Computed values

| Formula | Space group | Theory | V/N [Å^3/atom] |
|---|---|---|---|
| La-Mg-In compound La6MgIn5 | Cmmm | r²SCAN | 31.1 |